the aqueous cleavage of the Si-H bond of SiH(SiH3)2-H (a cluster model of silicon) by HF with HCl (3 further explicit waters, etchant at 1 mol/L, its parts already together, direct path with no adduct) was studied in ωB97M-V/SMD//B3LYP-D4 (remark: this method missed its lab check), where its G_rel of the reactant complex (RC) at 25 °C, with the infinitely separated reactants set to zero equals 28.7 kJ mol⁻¹, its free energy barrier measured from the isolated reactants at 25 °C for forming Si–F and breaking Si–H with 3 H transfers equals 95.9 kJ mol⁻¹ and its relative Gibbs energy of the post-reaction complex (25 °C, separated reactants as zero) equals -46.2 kJ mol⁻¹. Within LC-ωPBE-D3(BJ)/SMD//B3LYP-D4, water-induced Si–Si bond scission in the Si(OH)3-SiH3 cluster model of silicon in aqueous solution (in neat water with 4 additional explicit waters, associative route) (remark: this method missed its lab check) is found to have a G_rel of the reactant complex (RC) at 25 °C, with the infinitely separated reactants set to zero of 14.5 kJ mol⁻¹, a Gibbs energy of the addition intermediate at 25 °C measured from the isolated reactants of 57.7 kJ mol⁻¹, a Gibbs free energy of TS2 (Si–Si cleavage with 2 H transfers) relative to the separated reactants at 25 °C of 106.7 kJ mol⁻¹ and a relative Gibbs energy of the post-reaction complex (25 °C, separated reactants as zero) of -85.6 kJ mol⁻¹. the SiF-Si + HF2⁻ reaction in water (Si-Si dimer bond cleavage, H-capped nine-atom Si(100) cage model of silicon) (with 3 extra explicit water molecules and 1 M etchant, via an associative route) was studied in LC-ωPBE-D3(BJ)/SMD//B3LYP-D4 (remark: this method missed its lab check), where its G_rel of the reactant complex (RC) at 25 °C, with the infinitely separated reactants set to zero equals 32.7 kJ mol⁻¹, its Gibbs energy of activation Δ‡G for TS1 measured from the isolated reactants (formation of the Si-F bond, 25 °C) equals 52.6 kJ mol⁻¹, its Gibbs free energy of the first intermediate (adduct) relative to the separated reactants at 25 °C equals 40.5 kJ mol⁻¹, its Gibbs free energy of TS2 (Si–Si bond cleavage) relative to the separated reactants at 25 °C equals 61.5 kJ mol⁻¹, its relative Gibbs energy ΔG of INT2 (bond cleaved, incoming group bound to the central atom, 25 °C, separated reactants as zero) equals 65.9 kJ mol⁻¹ and its Gibbs energy ΔG at 25 °C of the third TS referenced to the separated reactants (Si–O bond formation accompanied by 2 hydrogen transfers) equals 76.9 kJ mol⁻¹. the oxidative reaction between the HO2⁻ ion and the Si–H bond of Si(GeH3)F2–H (model cluster for SiGe) in aqueous medium (stepwise oxidation mechanism, 3 additional explicit waters, etchant concentration 1 mol/L) was studied in ωB97M-V/SMD//B3LYP-D4 (remark: this method missed its lab check), where its G_rel of the reactant complex (RC) at 25 °C, with the infinitely separated reactants set to zero equals 14.5 kJ mol⁻¹, its Gibbs energy of the addition intermediate at 25 °C measured from the isolated reactants equals -50.0 kJ mol⁻¹ and its relative Gibbs energy of the post-reaction complex (25 °C, separated reactants as zero) equals -501.2 kJ mol⁻¹. Within r2SCAN-D4/SMD//B3LYP-D4, the aqueous cleavage of the Si-Si bond of Si(SiH3)(PH2)(OH)-SiH3 (a cluster model of silicon with phosphorus) by HF (with 3 extra explicit water molecules and 1 M etchant, via an associative route) (remark: this method missed its lab check) is found to have a G_rel of the reactant complex (RC) at 25 °C, with the infinitely separated reactants set to zero of 20.2 kJ mol⁻¹, a ΔG_TS1 vs. isolated reactants (Si–F bond making plus 2 H transfers, T = 25 °C) of 53.0 kJ mol⁻¹, a Gibbs energy of the addition intermediate at 25 °C measured from the isolated reactants of 43.8 kJ mol⁻¹, a Gibbs free energy of TS2 (Si–Si cleavage with 2 H transfers) relative to the separated reactants at 25 °C of 93.5 kJ mol⁻¹ and a relative Gibbs energy of the post-reaction complex (25 °C, separated reactants as zero) of -82.9 kJ mol⁻¹. neutral Si–N hydrolysis of Si(NH2)3-NHSi(NH2)3 (Si3N4 cluster model) in water (in neat water with 3 additional explicit waters, associative route) was studied in r2SCAN-D4/SMD//B3LYP-D4 (remark: this method missed its lab check), where its G_rel of the reactant complex (RC) at 25 °C, with the infinitely separated reactants set to zero equals -4.9 kJ mol⁻¹, its Gibbs energy of activation Δ‡G for TS1 measured from the isolated reactants (formation of the Si-O bond, 25 °C) equals 60.0 kJ mol⁻¹, its Gibbs free energy of the first intermediate (adduct) relative to the separated reactants at 25 °C equals -16.8 kJ mol⁻¹, its Gibbs free energy of TS2 (2 H transfers) relative to the separated reactants at 25 °C equals 12.9 kJ mol⁻¹, its ΔG(separated reactants → adduct Int2) at 25 °C equals -4.9 kJ mol⁻¹ and its relative Gibbs energy of TS3 (Si-N scission, 25 °C, separated reactants = 0) equals 11.8 kJ mol⁻¹. GaCl2(H2O)–SbH2 + H3O⁺(aq) (Ga–Sb acid hydrolysis, GaSb cluster model) (reactants plus 3 explicit H2O, etchant conc. 1 M, hydrolysis route) was studied in ωB97M-V/C-PCM//B3LYP-D4 (remark: this method missed its lab check; includes the metal's uptake of water; the metal may hold too few waters), where its G_rel of the reactant complex (RC) at 25 °C, with the infinitely separated reactants set to zero equals 39.9 kJ mol⁻¹, its Gibbs energy of the first transition state relative to the separated reactants (2 H transfers, 25 °C) equals 102.7 kJ/mol, its relative Gibbs free energy of the intermediate at 25 °C (bond not yet cleaved, nothing new on the metal centre apart from water, separated reactants = 0) equals 89.7 kJ mol⁻¹, its Gibbs free energy of TS2 (Ga–Sb bond cleavage) relative to the separated reactants at 25 °C equals 94.8 kJ mol⁻¹ and its relative Gibbs energy of the post-reaction complex (25 °C, separated reactants as zero) equals 49.6 kJ mol⁻¹. the aqueous cleavage of the Si-C bond of Si(OH)3-CH2Cl (a cluster model of a low-k film, as made or after a plasma) by water (in neat water with 3 additional explicit waters, associative route) was studied in DLPNO-CCSD(T)/CBS//B3LYP-D4 plus ωB97M-V/SMD solvation (remark: this method missed its lab check), where its G_rel of the reactant complex (RC) at 25 °C, with the infinitely separated reactants set to zero equals 8.5 kJ mol⁻¹, its Gibbs energy of the addition intermediate at 25 °C measured from the isolated reactants equals 57.3 kJ mol⁻¹, its second transition-state free energy at 25 °C for silicon–carbon bond cleavage with 2 hydrogen transfers, referenced to infinitely separated reactants equals 180.3 kJ mol⁻¹ and its relative Gibbs energy of the post-reaction complex (25 °C, separated reactants as zero) equals -86.7 kJ mol⁻¹. the aqueous cleavage of the Si-Si bond of SiH2(OH)-SiH2CH3 (a cluster model of carbon-doped silicon) by F⁻ (with 3 extra explicit water molecules and 1 M etchant, via an associative route) was studied in ωB97M-V/SMD//B3LYP-D4 (remark: this method missed its lab check), where its G_rel of the reactant complex (RC) at 25 °C, with the infinitely separated reactants set to zero equals 21.7 kJ mol⁻¹, its Gibbs free energy of the first intermediate (adduct) relative to the separated reactants at 25 °C equals 34.6 kJ mol⁻¹, its Gibbs free energy of TS2 (Si–Si bond cleavage) relative to the separated reactants at 25 °C equals 81.0 kJ mol⁻¹, its relative Gibbs energy ΔG of INT2 (bond cleaved, incoming group bound to the central atom, 25 °C, separated reactants as zero) equals 73.7 kJ mol⁻¹, its ΔG(separated reactants → TS3) at 25 °C with 2 H transfers in TS3 equals 75.1 kJ mol⁻¹ and its relative Gibbs energy of the post-reaction complex (25 °C, separated reactants as zero) equals -74.6 kJ mol⁻¹. the aqueous-phase H2SO5 oxidation of the Si(SiH3)2(OH)-SiH3 cluster model of Si at its Si-Si bond (stepwise oxidation mechanism, with 3 additional explicit waters, etchant as a preformed complex at 1 M) was studied in LC-ωPBE-D3(BJ)/SMD//B3LYP-D4 (remark: this method missed its lab check), where its G_rel of the reactant complex (RC) at 25 °C, with the infinitely separated reactants set to zero equals 13.0 kJ mol⁻¹, its relative Gibbs energy of TS1 (Si-O bond forming and H transfer, 25 °C, separated reactants taken as zero) equals 80.1 kJ mol⁻¹, its Gibbs energy of the addition intermediate at 25 °C measured from the isolated reactants equals 80.2 kJ mol⁻¹, its TS2 free energy relative to the sum of the isolated reactants (Si-O forms as Si-Si and O-O break with H transfer, T = 25 °C) equals 105.8 kJ mol⁻¹ and its relative Gibbs energy of the post-reaction complex (25 °C, separated reactants as zero) equals -504.1 kJ mol⁻¹. Within LC-ωPBE-D3(BJ)/SMD//B3LYP-D4, the aqueous cleavage of the Ge-N bond of Ge(OH)3-NHGeH3 (a cluster model of germanium oxynitride) by acid hydrolysis with H3O⁺ (with 3 extra explicit water molecules and 1 M etchant, via an associative route) (remark: this method missed its lab check) is found to have a G_rel of the reactant complex (RC) at 25 °C, with the infinitely separated reactants set to zero of -5.8 kJ mol⁻¹, a Gibbs energy of activation Δ‡G for TS1 measured from the isolated reactants (formation of the Ge-O bond, 25 °C) of 8.3 kJ mol⁻¹, a Gibbs free energy of the first intermediate (adduct) relative to the separated reactants at 25 °C of -7.0 kJ mol⁻¹, a ΔG(separated reactants → adduct Int2) at 25 °C of 12.2 kJ mol⁻¹, a free-energy change from the separated reactants to the third transition state at 25 °C (breaking of the Ge-N bond and transfer of 2 H) of 37.2 kJ mol⁻¹ and a relative Gibbs energy of the post-reaction complex (25 °C, separated reactants as zero) of -39.2 kJ mol⁻¹. Within ωB97M-V/C-PCM//B3LYP-D4, acid hydrolysis of the Si–N bond in the silicon nitride cluster model SiF3-NH2 by H3O⁺ in aqueous solution (with 3 extra explicit water molecules and 1 M etchant, via an associative route) (remark: this method missed its lab check; probably too high, as the hydronium must stay beside the bond) is found to have a G_rel of the reactant complex (RC) at 25 °C, with the infinitely separated reactants set to zero of 41.0 kJ mol⁻¹, a relative Gibbs energy of TS1 (Si-O bond forming and H transfer, 25 °C, separated reactants taken as zero) of 72.1 kJ mol⁻¹, a Gibbs free energy of the first intermediate (adduct) relative to the separated reactants at 25 °C of 46.5 kJ mol⁻¹, a ΔG(separated reactants → adduct Int2) at 25 °C of -15.1 kJ mol⁻¹, a free energy of adduct intermediate IM3 with respect to the isolated reactants at 25 °C of -21.1 kJ mol⁻¹ and a Gibbs energy of the fourth transition state relative to the separated reactants (Si-N breaks and 3 H transfers, 25 °C) of 23.9 kJ/mol. acid hydrolysis of the Si–N bond in the silicon nitride cluster model Si(NH2)2F-NHSiH3 by H3O⁺ in aqueous solution (no further explicit waters, etchant at 1 mol/L, associative path) was studied in DLPNO-CCSD(T)/CBS//B3LYP-D4 plus ωB97M-V/SMD solvation (remark: this method missed its lab check; with so few waters the separated reactants lie too high, so the etchant seems too reactive), where its G_rel of the reactant complex (RC) at 25 °C, with the infinitely separated reactants set to zero equals -67.2 kJ mol⁻¹, its relative Gibbs energy of TS1 (Si-O bond forming and H transfer, 25 °C, separated reactants taken as zero) equals 0.8 kJ mol⁻¹, its Gibbs free energy of the first intermediate (adduct) relative to the separated reactants at 25 °C equals -136.7 kJ mol⁻¹, its G(TS2) − G(separated reactants) for H transfer at 25 °C equals 0.5 kJ mol⁻¹, its ΔG(separated reactants → adduct Int2) at 25 °C equals -114.6 kJ mol⁻¹ and its relative Gibbs energy of TS3 (Si-N scission, 25 °C, separated reactants = 0) equals -81.4 kJ mol⁻¹. the aqueous cleavage of the Si-H bond of Si(SiH3)3-H (a cluster model of silicon) by HCl (3 further explicit waters, etchant at 1 mol/L, its parts already together, direct path with no adduct) was studied in ωB97M-V/SMD//B3LYP-D4 (remark: this method missed its lab check), where its G_rel of the reactant complex (RC) at 25 °C, with the infinitely separated reactants set to zero equals 27.2 kJ mol⁻¹, its transition-state Gibbs energy with respect to the separated reactants at 25 °C (Si-Cl bond forming, Si-H bond breaking, hydrogen transfer) equals 101.6 kJ mol⁻¹ and its relative Gibbs energy of the post-reaction complex (25 °C, separated reactants as zero) equals -13.2 kJ mol⁻¹. Within PBE0-D3(BJ)/SMD//B3LYP-D4, the aqueous etch step in which H2O cleaves the Ge-Ge bond of GeH(GeH3)(SiH3)-GeH3 (cluster model of SiGe) (in neat water with 3 additional explicit waters, direct route without adduct formation) (remark: this method missed its lab check) is found to have a G_rel of the reactant complex (RC) at 25 °C, with the infinitely separated reactants set to zero of 18.5 kJ mol⁻¹, a Gibbs energy of the first transition state relative to the separated reactants (2 Ge-O bonds form and Ge-Ge breaks, 25 °C) of 180.3 kJ/mol, a Gibbs free energy of the intermediate (bond cleaved, new group on the central atom) relative to the separated reactants at 25 °C of 174.6 kJ mol⁻¹ and a relative Gibbs energy of the post-reaction complex (25 °C, separated reactants as zero) of 54.8 kJ mol⁻¹. Within LC-ωPBE-D3(BJ)/SMD//B3LYP-D4, Si(OSiH3)3–OH + H3O⁺(aq) (Si–O acid hydrolysis, SiO2 cluster model) (with 3 extra explicit water molecules and 1 M etchant, via an associative route) (remark: this method missed its lab check; probably too high, as the hydronium must stay beside the bond) is found to have a G_rel of the reactant complex (RC) at 25 °C, with the infinitely separated reactants set to zero of 37.7 kJ mol⁻¹, a Gibbs energy of the addition intermediate at 25 °C measured from the isolated reactants of 72.3 kJ mol⁻¹, a Gibbs free energy of TS2 (Si–O bond cleavage) relative to the separated reactants at 25 °C of 78.7 kJ mol⁻¹ and a relative Gibbs energy of the post-reaction complex (25 °C, separated reactants as zero) of 38.2 kJ mol⁻¹. the scission of the Si-N bond of Si(NH2)3-NH2 (a Si3N4 model cluster) by H2F3⁻ in aqueous solution (with 3 extra explicit water molecules and 1 M etchant, via an associative route) was studied in ωB97M-V/SMD//B3LYP-D4 (remark: this method missed its lab check), where its G_rel of the reactant complex (RC) at 25 °C, with the infinitely separated reactants set to zero equals -9.9 kJ mol⁻¹, its Gibbs energy of activation Δ‡G for TS1 measured from the isolated reactants (formation of the Si-F bond, 25 °C) equals 8.1 kJ mol⁻¹, its Gibbs energy of the addition intermediate at 25 °C measured from the isolated reactants equals -46.4 kJ mol⁻¹, its Gibbs free energy of TS2 (Si–N bond cleavage with H transfer) relative to the separated reactants at 25 °C equals -25.6 kJ mol⁻¹ and its relative Gibbs energy of the post-reaction complex (25 °C, separated reactants as zero) equals -86.4 kJ mol⁻¹. Si–O bond scission in Si(OSiH3)2(CH3)–OSiH3 (low-k SiCOH cluster model) by HF together with H3O⁺ in water (with 3 extra waters treated explicitly, 1 mol L⁻¹ preassembled etchant, direct pathway involving no adduct) was studied in ωB97M-V/C-PCM//B3LYP-D4 (remark: this method missed its lab check), where its G_rel of the reactant complex (RC) at 25 °C, with the infinitely separated reactants set to zero equals 34.1 kJ mol⁻¹, its ΔG(TS) vs. isolated reactants at 25 °C (Si–F formation, Si–O scission, 3 H transfers) equals 94.8 kJ mol⁻¹ and its relative Gibbs energy of the post-reaction complex (25 °C, separated reactants as zero) equals 25.6 kJ mol⁻¹. the aqueous cleavage of the Ge-Si bond of Ge(SiH3)(OH)2-SiH3 (a cluster model of SiGe) by F⁻ (6 further explicit waters, etchant at 1 mol/L, direct path with no adduct) was studied in r2SCAN-D4/SMD//B3LYP-D4 (remark: this method missed its lab check), where its G_rel of the reactant complex (RC) at 25 °C, with the infinitely separated reactants set to zero equals -3.5 kJ mol⁻¹, its relative Gibbs free energy of TS1 (Ge-F bond making, Ge-Si bond breaking, 25 °C, separated reactants = 0) equals 120.4 kJ mol⁻¹, its Gibbs free energy of the intermediate (bond cleaved, new group on the central atom) relative to the separated reactants at 25 °C equals 104.8 kJ mol⁻¹, its G(TS2) − G(separated reactants) for H transfer at 25 °C equals 96.6 kJ mol⁻¹ and its relative Gibbs energy of the post-reaction complex (25 °C, separated reactants as zero) equals 9.5 kJ mol⁻¹. Within ωB97M-V/SMD//B3LYP-D4, the aqueous cleavage of the Si-O bond of Si(OH)2-O in the ring Si(OH)2O(Si(OH)2O)2 (a cluster model of strained SiO2) by water (helped by H3PO4) (with 3 extra explicit water molecules and 1 M etchant, via an associative route) (remark: this method missed its lab check) is found to have a G_rel of the reactant complex (RC) at 25 °C, with the infinitely separated reactants set to zero of 16.8 kJ mol⁻¹, a Gibbs energy of activation Δ‡G for TS1 measured from the isolated reactants (formation of the Si-O bond, 25 °C) of 36.1 kJ mol⁻¹, a Gibbs energy of the addition intermediate at 25 °C measured from the isolated reactants of 35.6 kJ mol⁻¹, a ΔG‡ of TS2 (Si–O scission with 3 H transfers, 25 °C) measured from the separated reactants of 72.2 kJ mol⁻¹ and a relative Gibbs energy of the post-reaction complex (25 °C, separated reactants as zero) of 29.1 kJ mol⁻¹. the aqueous cleavage of the Si-N bond of Si(OSi(OH)3)(OH)2-NHSiH3 (a cluster model of nitride with silica on it) by HF with H3O⁺ (3 further explicit waters, etchant at 1 mol/L, its parts already together, associative path) was studied in LC-ωPBE-D3(BJ)/SMD//B3LYP-D4 (remark: this method missed its lab check), where its G_rel of the reactant complex (RC) at 25 °C, with the infinitely separated reactants set to zero equals 19.4 kJ mol⁻¹, its Gibbs energy of activation Δ‡G for TS1 measured from the isolated reactants (formation of the Si-F bond, 25 °C) equals 33.5 kJ mol⁻¹, its Gibbs energy of the addition intermediate at 25 °C measured from the isolated reactants equals -16.3 kJ mol⁻¹, its Gibbs free energy of TS2 (Si–N bond cleavage) relative to the separated reactants at 25 °C equals 5.8 kJ mol⁻¹ and its relative Gibbs energy of the post-reaction complex (25 °C, separated reactants as zero) equals -63.3 kJ mol⁻¹. Si–N hydrolysis at Si(OH)2-NH in cyclic Si(OH)2NH(SiH2NH)2 (silicon nitride cluster model, aq, H3PO4-assisted) (with 3 extra explicit water molecules and 1 M etchant, via an associative route) was studied in ωB97M-V/C-PCM//B3LYP-D4 (remark: this method missed its lab check), where its G_rel of the reactant complex (RC) at 25 °C, with the infinitely separated reactants set to zero equals 11.1 kJ mol⁻¹, its Gibbs energy of activation Δ‡G for TS1 measured from the isolated reactants (formation of the Si-O bond, 25 °C) equals 49.5 kJ mol⁻¹, its Gibbs free energy of the first intermediate (adduct) relative to the separated reactants at 25 °C equals 29.4 kJ mol⁻¹, its ΔG(separated reactants → adduct Int2) at 25 °C equals 21.0 kJ mol⁻¹, its Gibbs free energy of TS3 (H transfer) relative to the separated reactants at 25 °C equals 39.8 kJ mol⁻¹ and its free energy of adduct intermediate IM3 with respect to the isolated reactants at 25 °C equals 26.9 kJ mol⁻¹. the aqueous cleavage of the B-O bond of B(OH)2-OSi(OH)3 (a cluster model of borosilicate glass) by OH⁻ with N(CH3)4⁺ (associative reaction path, 1 M etchant as a preformed complex, 3 added explicit waters) was studied in ωB97M-V/C-PCM//B3LYP-D4 (remark: this method missed its lab check), where its G_rel of the reactant complex (RC) at 25 °C, with the infinitely separated reactants set to zero equals -43.4 kJ mol⁻¹, its relative Gibbs energy of TS1 (B-O bond forming and H transfer, 25 °C, separated reactants taken as zero) equals 1.6 kJ mol⁻¹, its Gibbs energy of the addition intermediate at 25 °C measured from the isolated reactants equals -50.6 kJ mol⁻¹, its Gibbs free energy of TS2 (B–O bond cleavage) relative to the separated reactants at 25 °C equals -5.7 kJ mol⁻¹ and its relative Gibbs energy of the post-reaction complex (25 °C, separated reactants as zero) equals -37.2 kJ mol⁻¹. Within r2SCAN-D4/SMD//B3LYP-D4, the aqueous cleavage of the Si-N bond of Si(NH2)2F-NHSiH3 (a cluster model of silicon nitride) by acetic acid (3 further explicit waters, etchant at 1 mol/L, associative path) (remark: this method missed its lab check) is found to have a G_rel of the reactant complex (RC) at 25 °C, with the infinitely separated reactants set to zero of 16.1 kJ mol⁻¹, a Gibbs energy of activation Δ‡G for TS1 measured from the isolated reactants (formation of the Si-O bond, 25 °C) of 28.4 kJ mol⁻¹, a Gibbs free energy of the first intermediate (adduct) relative to the separated reactants at 25 °C of -7.2 kJ mol⁻¹, a ΔG(separated reactants → adduct Int2) at 25 °C of -30.7 kJ mol⁻¹, a ΔG(separated reactants → TS3) at 25 °C with 2 H transfers in TS3 of -28.3 kJ mol⁻¹ and a free energy of adduct intermediate IM3 with respect to the isolated reactants at 25 °C of -45.3 kJ mol⁻¹.